First-principles data

Compound & Case & Method & Remark & Result \\
\hline
In-Ga-O in the amorphous phase (In:Ga at. ratio 1:1) & In atom (bonded to 5 O; 2.97 Å from the defect) at interstitial H (charge -1; as H on metal; nearest metals In at 1.8 Å, Ga at 2.3 Å, Ga at 2.9 Å, In at 3.0 Å and Ga at 3.2 Å) & LAK on r2SCAN geometries & such values missed their lab check, which had only other elements; a learned potential made the glass; usually not the lowest form at this charge & C_Q (e²qQ/h) of ¹¹⁵In -216 MHz \\
In-Ga-O in the amorphous phase (In:Ga at. ratio 2:1) & In atom (bonded to 6 O at 2.10 to 2.56 Å), defect-free, melt-quenched sample 2 & r²SCAN & such values missed their lab check, which had only other elements; a learned potential made the glass & C_Q (e²qQ/h) of ¹¹⁵In 103 MHz; quadrupolar asymmetry 0.58 \\
amorphous In-Ga-Zn oxide (In:Ga:Zn = 10:1:1) & In atom (bonded to 5 O; 3.20 Å from the defect) at an O vacancy holding one H (charge +1; as H on metal; the missing O was bonded to 2 In and 1 Ga; nearest metals Ga at 2.0 Å, In at 2.4 Å, In at 2.7 Å, In at 3.1 Å and In at 3.3 Å) & HSE06 on r2SCAN geometries & such values missed their lab check, which had only other elements; a learned potential made the glass & C_Q (e²qQ/h) of ¹¹⁵In -304 MHz \\
low-density a-InGaZnO₄ (ρ = 5.53 g/cm³) & In atom (with a share of the trapped electrons; neighbours O at 2.17, 2.23, 2.29 and 2.30 Å; nearest metal Zn at 3.01 Å; 4.04 Å from the defect) at interstitial H (charge -1; as a hydroxyl; nearest metals Ga at 2.3 Å, Zn at 2.4 Å, Zn at 2.7 Å, Ga at 2.8 Å and In at 2.9 Å) & HSE06 on r2SCAN geometries & such values missed their lab check, which had only other elements; a learned potential made the glass; metals trap two of the electrons, and in HSE06 such forms are almost never as stable as charge +1; the sign means little, as η is near 1 & C_Q (e²qQ/h) of ¹¹⁵In -272 MHz; quadrupolar asymmetry 0.96 \\
amorphous In-Ga-Zn oxide (In:Ga:Zn = 4:1:1) & In atom (with a share of the trapped electrons; neighbours O at 2.06, 2.10 and 2.16 Å; nearest metal In at 2.90 Å; 3.69 Å from the defect) at an O vacancy holding one H (charge -1; as H on metal; the missing O was bonded to 4 In; nearest metals In at 1.8 Å, In at 2.0 Å, In at 2.6 Å, In at 2.8 Å and In at 3.4 Å) & r²SCAN & such values missed their lab check, which had only other elements; a learned potential made the glass; it may ionize in a larger cell; metals trap two of the electrons, and in HSE06 such forms are almost never as stable as charge +1 & C_Q (e²qQ/h) of ¹¹⁵In 109 MHz; quadrupolar asymmetry 0.35 \\
amorphous In-Ga-Zn oxide (In:Ga:Zn = 4:2:3) & In atom (bonded to 5 O at 2.09 to 2.29 Å), defect-free, quenched sample 1 & LAK on r2SCAN geometries & such values missed their lab check, which had only other elements; a learned potential made the glass; the sign means little, as η is near 1 & C_Q (e²qQ/h) of ¹¹⁵In 77 MHz \\
amorphous mixed oxide of indium, gallium and zinc in the atomic proportions 2:1:1 & In atom (neighbours O at 2.04, 2.08, 2.10 and 2.34 Å; H at 1.88 Å; nearest metal Ga at 3.14 Å; 1.88 Å from the defect) at an O vacancy holding two H (charge +2; as one H on metal and a hydroxyl; the missing O was bonded to 4 In; nearest metals In at 2.0 Å, In at 2.3 Å, In at 2.4 Å, In at 2.7 Å and In at 3.6 Å) & LAK on r2SCAN geometries & such values missed their lab check, which had only other elements; a learned potential made the glass & C_Q (e²qQ/h) of ¹¹⁵In -142 MHz; quadrupolar asymmetry 0.56 \\
amorphous mixed oxide of indium, gallium and zinc in the atomic proportions 2:2:1 & In atom (bonded to 6 O; 3.47 Å from the defect) at interstitial H (charge +1; as a hydroxyl; nearest metals Ga at 2.3 Å, Ga at 2.5 Å, Ga at 2.6 Å, In at 2.7 Å and In at 3.5 Å) & LAK on r2SCAN geometries & such values missed their lab check, which had only other elements; a learned potential made the glass; includes a lasting rearrangement of the glass & C_Q (e²qQ/h) of ¹¹⁵In -198 MHz \\
amorphous In₂O₃ (a-In₂O₃) & In atom (bonded to 5 O; 3.90 Å from the defect) at an O vacancy holding two H (charge +2; as one H on metal and a hydroxyl; the missing O was bonded to 4 In; nearest metals In at 2.0 Å, In at 2.3 Å, In at 2.4 Å, In at 3.0 Å and In at 3.7 Å) & LAK on r2SCAN geometries & such values missed their lab check, which had only other elements; a learned potential made the glass; the sign means little, as η is near 1 & C_Q (e²qQ/h) of ¹¹⁵In -133 MHz \\
amorphous mixed oxide of indium, gallium and zinc in the atomic proportions 3:1:1 & In atom (bonded to 5 O; to 6 O without the defect; 3.14 Å from the defect) at an O vacancy (charge +2; the missing O was bonded to 2 In and 2 Zn; nearest metals Zn at 2.2 Å, Zn at 2.7 Å, In at 2.9 Å, Ga at 3.1 Å and Ga at 3.1 Å) & HSE06 on r2SCAN geometries & such values missed their lab check, which had only other elements; a learned potential made the glass & C_Q (e²qQ/h) of ¹¹⁵In 250 MHz \\
amorphous mixed oxide of indium, gallium and zinc in the atomic proportions 5:1:6 & In atom (with a share of the trapped electrons; neighbours O at 2.07, 2.13, 2.18 and 2.28 Å; nearest metal Ga at 2.70 Å; 1.83 Å from the defect) at an O vacancy (charge 0; the missing O was bonded to 2 In, 1 Ga and 1 Zn; nearest metals Ga at 1.6 Å, In at 1.8 Å, Zn at 2.3 Å, In at 2.7 Å and In at 3.5 Å) & LAK on r2SCAN geometries & such values missed their lab check, which had only other elements; a learned potential made the glass & C_Q (e²qQ/h) of ¹¹⁵In 355 MHz; quadrupolar asymmetry 0.26 \\